monoclinic RhPt₂Al₄ (C2/m, monoclinic)
functional: optB88-vdW
density of states N(E) averaged over approximately EF ± 0.4 eV: 0.184 states/eV per atom

tetragonal Rh₂PdSb (I4/mmm, tetragonal), Pt substitutional on Rh, substitution level 1/16
functional: r²SCAN+rVV10
density of states N(E) averaged over approximately EF ± 0.4 eV: 0.855 states/eV per atom

hexagonal Ni₂Sn₃ (P6₃/mmc, hexagonal), neutral Ni vacancy, 30-site supercell
functional: HSE06 hybrid DFT
density of states N(E) averaged over approximately EF ± 0.4 eV: 0.278 states/eV per atom

L12 FePd₃, Rh substitutional on Fe, substitution level 1/8
functional: HSE12s
density of states N(E) averaged over approximately EF ± 0.4 eV: 0.391 states/eV per atom
spin polarization near the Fermi level: -37.91 %
largest on-site spin moment: 3.981 Bohr magnetons

monoclinic TaCo₂Al₅ (P2/m, monoclinic)
functional: HSE06 hybrid DFT
density of states N(E) averaged over approximately EF ± 0.4 eV: 0.341 states/eV per atom

Hf2Ir2CoNiAlGa (I212121)
functional: r2SCAN meta-GGA
density of states N(E) averaged over approximately EF ± 0.4 eV: 0.412 states/eV per atom
spin polarization near the Fermi level: 26.87 %
largest on-site spin moment: 1.407 Bohr magnetons

hexagonal TiO (P-62m, hexagonal)
functional: vdW-DF2
density of states N(E) averaged over approximately EF ± 0.4 eV: 0.230 states/eV per atom

hexagonal TiNb₃S₆ (P6₃22, hexagonal)
functional: r2SCAN meta-GGA
density of states N(E) averaged over approximately EF ± 0.4 eV: 0.298 states/eV per atom
spin polarization near the Fermi level: 82.55 %
largest on-site spin moment: 0.846 Bohr magnetons

trigonal PtNiCu₂Al₆ (P3m1, trigonal)
functional: MS1
density of states N(E) averaged over approximately EF ± 0.4 eV: 0.201 states/eV per atom

monoclinic Ti₂NbAl₉ (C2/m, monoclinic)
functional: DFT (PBEsol)
density of states N(E) averaged over approximately EF ± 0.4 eV: 0.358 states/eV per atom

tetragonal HfTiPd₂Ge₄ (P4mm, tetragonal)
functional: vdW-DF2
density of states N(E) averaged over approximately EF ± 0.4 eV: 0.585 states/eV per atom

cubic Fe₂Pt (Fd-3m, cubic), neutral Fe on the Pt site, 24-site supercell
functional: DFT (PBEsol)
density of states N(E) averaged over approximately EF ± 0.4 eV: 0.921 states/eV per atom
spin polarization near the Fermi level: -3.13 %
total spin moment per cell: 41 Bohr magnetons
largest on-site spin moment: 2.793 Bohr magnetons

cubic SrAg₅ (F-43m, cubic)
functional: N12
density of states N(E) averaged over approximately EF ± 0.4 eV: 0.416 states/eV per atom

BaPd6Sb4 (P-6m2)
functional: HSE06 hybrid DFT
density of states N(E) averaged over approximately EF ± 0.4 eV: 0.365 states/eV per atom

Pd3PtAu2Zn2 (I4mm)
functional: DFT (PBEsol)
density of states N(E) averaged over approximately EF ± 0.4 eV: 0.333 states/eV per atom
energy relative to the composition-weighted average of Pd₂AuZn and Pt₂AuZn in their P4/mmm forms: -2.516 meV/atom

tetragonal Ir₃Cu (P4/mmm, tetragonal)
functional: r2SCAN meta-GGA
density of states N(E) averaged over approximately EF ± 0.4 eV: 0.772 states/eV per atom

K4W2OCl10 (Fmmm), Br substituting for Cl (3-fold site), 1 in 20
functional: r2SCAN meta-GGA
density of states N(E) averaged over approximately EF ± 0.4 eV: 0.620 states/eV per atom

cubic ZrV₄W (F-43m, cubic), neutral vanadium on the W site, 24-site supercell
functional: vdW-DF
density of states N(E) averaged over approximately EF ± 0.4 eV: 1.379 states/eV per atom

Nb2Si3C5 (P3m1), Ge substituting for C (site 3 of 5), 1 in 20
functional: r²SCAN+rVV10
density of states N(E) averaged over approximately EF ± 0.4 eV: 0.320 states/eV per atom

φ-AgIn2 (I4/mcm), Cd substituting for Ag, 12.5% Cd
functional: vdW-DF2
density of states N(E) averaged over approximately EF ± 0.4 eV: 0.511 states/eV per atom

cubic TiCo₄Au (F-43m, cubic), Cu substitutional on Au, substitution level 1/4
functional: r2SCAN meta-GGA
remark: doubtful
density of states N(E) averaged over approximately EF ± 0.4 eV: 0.949 states/eV per atom
spin polarization near the Fermi level: -52.91 %
largest on-site spin moment: 1.753 Bohr magnetons

orthorhombic Ti₅Ru₆Al (Immm, orthorhombic)
functional: r2SCAN meta-GGA
density of states N(E) averaged over approximately EF ± 0.4 eV: 0.309 states/eV per atom

Pd2Al (Pnma), Fe substituting for Pd (site 2 of 2), 1 in 16
functional: optB88-vdW
density of states N(E) averaged over approximately EF ± 0.4 eV: 0.434 states/eV per atom
spin polarization near the Fermi level: -21.05 %
total spin moment per cell: 3.073 Bohr magnetons
largest on-site spin moment: 2.670 Bohr magnetons

cubic Cs₂TaI₆ (Fm-3m, cubic)
functional: DFT-LDA
density of states N(E) averaged over approximately EF ± 0.4 eV: 0.744 states/eV per atom

orthorhombic Zr₂NiSi₃ (Fmmm, orthorhombic), Ta substitutional on Zr (next to 2 Ni and 10 Si), substitution level 1/8
functional: HSE06 hybrid DFT
density of states N(E) averaged over approximately EF ± 0.4 eV: 0.215 states/eV per atom

UAgCu4 (F-43m), In substituting for Ag, 25% In
functional: r²SCAN+SOC
remark: not the ground state
density of states N(E) averaged over approximately EF ± 0.4 eV: 0.720 states/eV per atom
total spin moment per cell: 8.477 Bohr magnetons
largest on-site spin moment: 2.121 Bohr magnetons
largest orbital moment magnitude on any atom: 1.302 Bohr magnetons

Cu2HgSnS2Te2 (Fmm2), Ga substituting for Hg, 1 in 4
functional: r2SCAN meta-GGA
density of states N(E) averaged over approximately EF ± 0.4 eV: 0.165 states/eV per atom

tetragonal Sc₂NbSi₂ (P4/mbm, tetragonal), Zr substitutional on Sc, substitution level 1/12
functional: TM
density of states N(E) averaged over approximately EF ± 0.4 eV: 0.787 states/eV per atom

W (Im-3m), Pb substituting for W, 1 in 54
functional: DFT-LDA
remark: doubtful
density of states N(E) averaged over approximately EF ± 0.4 eV: 0.546 states/eV per atom

triclinic Ni₂AlSiGe₂ (P1, triclinic)
functional: HSE06 hybrid DFT
density of states N(E) averaged over approximately EF ± 0.4 eV: 0.180 states/eV per atom
energy relative to the composition-weighted average of Ni₂AlGe₃ and Ni₂AlSi₃ in their C2221 forms: 10.11 meV/atom

tetragonal La₂Ir₄AsP₃ (P-4m2, tetragonal), Ge substitutional on As, substitution level 1/4
functional: r2SCAN meta-GGA
density of states N(E) averaged over approximately EF ± 0.4 eV: 0.439 states/eV per atom

cubic MoCo₂Al (Fm-3m, cubic)
functional: DFT-LDA
density of states N(E) averaged over approximately EF ± 0.4 eV: 1.184 states/eV per atom
spin polarization near the Fermi level: -13.72 %
largest on-site spin moment: 0.871 Bohr magnetons